First-principles data

- amorphous-phase Al₂SiO₅, one He atom, at one cell's bottleneck, in a ring of 2 Al, 3 Si and 5 O atoms, centred 1.67 Å from the nearest atom of the undisturbed glass, closest contact He to O 2.08 Å: r2SCAN+rVV10 (remark: a learned potential made the glass) length of the hop over the barrier 5.3 Å, largest net move of an atom of the glass in the hop over the barrier 0.2 Å, barrier of that single hop from its shallower side (at coarser settings) 0.83 eV, barrier of that single hop from its deeper side (at coarser settings) 0.88 eV
- model native oxide of Mo: a-MoO₃, 4.1 OH nm⁻², reaction O-H* + HfCl4 → O-HfCl3* + HCl at a full inhibitor layer of aniline (bound by aniline + OH* → C6H6N* + H2O; 2.7 per nm²), less one molecule per cell,, 1.46 nm² cell, gas at 10 Pa: transition-state theory on optB88-vdW//r2SCAN+rVV10 (remark: not checked against measurements; a structure isn't fully relaxed; from a constrained structure, not a true saddle; one patch of a glass that a learned potential made; with estimated vibrations) log10 of the net rate per site in s⁻¹, ignoring competing reactions (150 °C) 4.2, log10 of the net rate per site in s⁻¹, ignoring competing reactions (250 °C) 4.1, log10 of the net rate per site in s⁻¹, ignoring competing reactions (350 °C) 4.1
- bare (100) face of Si with tilted dimers in p(2×2) periodicity, one impact of a neutral 15 eV Ar atom, incident along the normal, aimed at a point 0.1 Å from the middle of the widest gap between the top atoms, on a line that passes 2.00 Å from Si 1.4 Å below the top and 0.10 Å from Si 2.7 Å below the top, slab at 0 K, depths below the host's highest atom, negative above it: r2SCAN molecular dynamics (remark: one trajectory, not a mean) depth of the projectile (at 87.7 fs) 1.50 Å, depth of the projectile (at 212.7 fs) 1.26 Å, depth of the projectile (at 338.7 fs) 0.24 Å, depth of the projectile (at 464.7 fs) -1.24 Å, depth of the projectile (at 587.7 fs) -3.04 Å
- bare TiN(100) versus amorphous SiO2 with 4.1 OH per nm², initial uptake of tricarbonyl(cycloheptatriene)molybdenum after the inhibitor butanethiol (100 Pa; a full layer wherever it stays), precursor at 10 Pa: transition-state theory on r2SCAN+rVV10 (no better than guessing on published processes) (remark: this method missed its lab check on sticking probabilities; first steps on ideal surfaces, not a film's selectivity; one patch of a glass that a learned potential made; the slab has a lower form; this approach missed its lab check on selectivity; uptake on SiO2 may be too low; uptake on TiN(100) may be too low) log10 of the uptake rate on TiN(100) over that on SiO2 (150 °C) -57.8
- TiSi₂ (titanium disilicide) in Cmcm, randomly distributed Ti_Si substitutional defects, 12.1 per 100 lattice sites, or 18% of the Si sites: r2SCAN on PBEsol geometries (remark: a cell changed shape, which a film might not allow) rough share of the projected density of states at the Fermi level (on Ti) 92 %, rough share of the projected density of states at the Fermi level (on Si) 8 %
- a-SiO₂ (4.1 OH/nm²), MoCl5 adsorbed on a full inhibitor layer of bis(dimethylamino)dimethylsilane (bound by SiMe2(NMe2)2 + H* → SiC4H12N* + C2H7N; 2.1 per nm²), less one molecule per cell,, 1.45 nm² cell: transition-state theory on HSE06-D3(BJ)//r2SCAN+rVV10 (remark: not checked against measurements; a better pose may have been missed; one patch of a glass that a learned potential made; the reference layer relaxed to a lower form; the slab has a lower form; with estimated vibrations) Arrhenius activation energy of molecular desorption (400 °C) 0.79 eV, log10 of the rate constant of molecular desorption in s⁻¹ (250 °C) 9.9, log10 of the rate constant of molecular desorption in s⁻¹ (400 °C) 11.7, log10 of the rate constant of molecular desorption in s⁻¹ (550 °C) 12.7
- a-TiO₂ (4.1 OH/nm²), reaction Ru(tmm)(CO)3 → Ru(tmm)(CO)2* + CO (Ru(tmm)(CO)3 = tricarbonyl(trimethylenemethane)ruthenium) at a full inhibitor layer of acetylacetone (enol) (bound by Hacac + OH* → C5H7O2* + H2O; 2.0 per nm²), less one molecule per cell,, 1.46 nm² cell, gas at 10 Pa: transition-state theory on ωB97M-V//r2SCAN+rVV10 (remark: not checked against measurements; one patch of a glass that a learned potential made; with estimated vibrations) Arrhenius activation energy of desorption of the gaseous product (250 °C) 0.27 eV, log10 of the rate constant of desorption of the gaseous product in s⁻¹ (250 °C) 11.8
- MoSi₂ (molybdenum disilicide) in I4/mmm, unsupported (001) film with a thickness of 0.78 nm, made, 6 atomic layers, both faces Si-terminated and cut 1.29 Å above the next Mo layer, with 9.7 Cl atoms/nm² adsorbed in an ordered layer on the top face, 300 K, current along [010]: PBEsol on rescaled r2SCAN geometries (remark: not checked against measurements; the adsorbed atoms are so close that they probably repel and overlap; for the clean film: very sensitive to the Fermi level) ratio to the clean film's ballistic conductance (along the same crystal direction) 1.54
- bare non-crystalline InGaZnO₄, surface Zn atom (bonded to 3 O, and to C and Zn of the adsorbate; 1.5 Å below the adsorbate-free surface's top heavy atom) beside intact adsorbed ZnMe2, coverage 0.86 per nm²: PBEsol ΔSCF on r2SCAN+rVV10 geometries (remark: its lab check passed, but had no case like this; one small patch, and a learned potential made the glass; its calibration, in a metal, may not carry over; at best metastable, as a reacted form is lower) core-level Zn 2p3/2 binding energy (from the vacuum level of the adsorbate-free surface, calibrated to one measured line) 1027.36 eV
- GaCuZr in P6₃/mmc, r2SCAN structure: HSE06 + Boltzmann transport with a constant mean free path (remark: the same calculation in r2SCAN missed its lab check; the lattice has imaginary phonons at 295 K in one or more functionals) apparent carrier density from the size of the mean Hall coefficient at 295 K 2.71 ×10²² cm⁻³, Hall mobility at 295 K per nm of mean free path 1.89 cm²/(V s)
- hydroxylated m-HfO₂(1̄11) with 2.3 terminal and 2.3 bridging OH groups per nm², band of the bend of OH bonded to two Hf (mixed with the Hf-O stretch of OH bonded to two Hf; the 4th highest in wavenumber of 5 such; one mode per cell) at the reacting site before the step O-H* + O-HfCl3* → (O)2HfCl2* + HCl (earlier: HfCl4 binds at O-H and loses Cl as HCl), 1.3 nm² cell: r2SCAN+rVV10 (remark: such values missed their lab check in r2SCAN+rVV10; less sure, as it couples to atoms that were held) harmonic wavenumber 605 cm-1
- indium zinc oxide (amorphous, 1 In per 3 Zn), Zn atom (bonded to 4 O; 3.17 Å from the defect) at an O vacancy (charge +2; the missing O was bonded to 2 In and 2 Zn; nearest metals In at 1.6 Å, Zn at 2.8 Å, In at 2.8 Å, Zn at 3.2 Å and Zn at 3.2 Å): r2SCAN (remark: such values missed their lab check; a learned potential made the glass; includes a lasting rearrangement of the glass) quadrupole coupling C_Q of ⁶⁷Zn 28.4 MHz, field-gradient asymmetry η 0.54
- anatase TiO₂ supercell of 8 formula units with 1 B substituting for Ti and 1 F for O, lowest arrangement found, stress-free, space group P1, the ideal anatase cell's axes a ≤ b, single domain at 0 K and fixed strain: PBEsol (remark: the same calculation in r2SCAN+rVV10 missed its lab check; the cell is polar, so this may be a frozen ferroelectric's response) lowest principal static permittivity 25.4, middle principal static permittivity 39.7, highest principal static permittivity 52.3
- atomic nitrogen on the bare Al(111) surface, coverage 0.91 per nm²: vdW-DF2 (remark: the same calculation in r2SCAN+rVV10 missed its lab check) adsorption energy (negative if bound) -6.59 eV, adsorption energy (against half a free N2 molecule) -1.47 eV
- a free-standing (-111) film of 6 cation layers cut from monoclinic (P21/c) HfO2, bare, doped with 1 Nb for Hf and 1 N for O per 44 Å² cell, dopants in the middle layers: r2SCAN+rVV10 (remark: not checked against measurements; the k-mesh can miss a band edge) ionisation energy (face with the higher vacuum level) 6.85 eV, ionisation energy (face with the lower vacuum level) 6.79 eV, electron affinity (face with the higher vacuum level) 3.47 eV, electron affinity (face with the lower vacuum level) 3.42 eV, theoretical band gap (counting any surface states) 3.37 eV
- amorphous InGaZnO_x (In/Ga/Zn molar ratio 1/1/2), O atom (bonded to 1 Ga and 2 Zn; 2.82 Å from the defect) at interstitial H (charge -1; as a hydroxyl; nearest metals Zn at 2.4 Å, Zn at 2.5 Å, In at 2.7 Å, Zn at 2.8 Å and Zn at 3.3 Å): LAK on r2SCAN geometries (remark: such values missed their lab check; a learned potential made the glass; metals trap two of the electrons, and in HSE06 such forms are almost never as stable as charge +1; includes a lasting rearrangement of the glass) quadrupole coupling C_Q of ¹⁷O 3.62 MHz
- clean Cu(111), reaction RuO4 → RuO3* + O* at a full inhibitor layer of iodoethane (bound by EtI → C2H5* + I*; 2.7 per nm²), less one molecule per cell,, 1.48 nm² cell: r2SCAN+rVV10 (remark: not checked against measurements) transition-state energy (relative to the separated reactants) -3.06 eV, activation barrier (from the adsorbed state) 0.68 eV, shift of the transition-state energy by the inhibitor (inhibited less uninhibited surface, each at its best site) -0.25 eV, reaction energy (from the separated reactants to the adsorbed products) -3.26 eV
- an isolated pair of neutral C and Ba atoms, lowest electronic state found, positive if the Ba end is positive: scalar-relativistic r2SCAN dipole moment (1.6 Å apart) 6.20 D, dipole moment (1.8 Å apart) 6.92 D, dipole moment (2 Å apart) 6.95 D
- gaseous WEtCl5⁺, doublet, rearranged, cation of: pentachloro(ethyl)tungsten: ωB97X-D3(BJ) zero-point energy 2.016 eV
- amorphous InGaZnO_x (In/Ga/Zn molar ratio 3/1/2), O atom (bonded to 4 In; 3.90 Å from the defect) at an O vacancy (charge +2; the missing O was bonded to 2 In and 2 Zn; nearest metals Zn at 2.1 Å, In at 2.4 Å, In at 2.5 Å, Zn at 2.5 Å and In at 3.2 Å): LAK on r2SCAN geometries (remark: such values missed their lab check; a learned potential made the glass) quadrupole coupling C_Q of ¹⁷O -3.01 MHz
- reactant complex of the gas-phase reaction Ru(tmm)(CO)2 + Si(NH2)(OSiH3)3 → RuH(NHSi(OSiH3)3)(tmm)(CO)2, singlet; second reactant: a molecular model of an amino group on oxide; surface modeled: silicon oxynitride; tmm: trimethylenemethane: r2SCAN-D4//ωB97X-D3(BJ) (remark: not checked against measurements) enthalpy at 298 K relative to the separated reactants -116.6 kJ/mol
- I atom elimination from CHClBrI upon gas-phase electron capture to leave the CHClBr⁻ anion: CCSD(T)//ωB97X-D3(BJ) (remark: not checked against measurements) thermochemical threshold energy at 0 K 0.31 eV
- decomposition of surface-bound MoOI₃ to surface-bound MoOI₂ and I on Mo(110) with 8.0 coadsorbed O atoms per nm², 1.12 nm² cell: rev-vdW-DF2 (remark: this method missed its lab check on clean surfaces' barriers; the barrier may be too high, as the path starts above the reactants' lowest state; the saddle has no imaginary mode on a rigid slab; the layer rearranges into a higher form than its reference, and a lower one may exist) energy of the transition state less that on the clean surface, both relative to the gas 2.64 eV
- bare CoSi2(111), ending in a Si-Co-Si trilayer, surface Co atom (bonded to 7 Si, and to Si of the adsorbate; 0.5 Å below the adsorbate-free surface's top heavy atom) beside reacted SiH4 (split into SiH3 (on Co) and H (on Co and Si)), coverage 0.91 per nm²: RPBE ΔSCF on r2SCAN+rVV10 geometries (remark: its lab check passed, but had no case like this; other products may be lower) core-level Co 2p3/2 binding-energy shift (relative to the substrate's own line) -0.02 eV